Simulation summary

## Y₆Ni₂Ru in Immm
DFT-r2SCAN results
imaginary part of the interband dielectric function at 3 eV: 14
imaginary part of the interband dielectric function at 5 eV: 5.3

## Mg₅NiAg in P4/mmm
DFT-r2SCAN results
Ni-site Vzz: 0.97 ×10²¹ V/m²
asymmetry parameter of the electric field gradient at Ni: 0.00
magnitude of the Ni quadrupole coupling constant: 3.78 MHz
max. NQR freq. (Ni): 1.89 MHz

## Sr₃Ir₂As₄ in C2/m
DFT-HSE06 results
computed band-gap energy (incl. SOC): 0.00 eV

## beta-barium aluminum pentafluoride
DFT-r2SCAN results
electron density-of-states effective mass: 0.54 m₀
conduction band effective density of states Nc at room temperature: 1e+19 cm^-3
energy separation between the two lowest conduction bands: 0.15 eV
mh*: 6.7 m₀
valence-band density-of-states effective mass: 11 m₀
effective DOS Nv (T = 300 K): 8.7e+20 cm^-3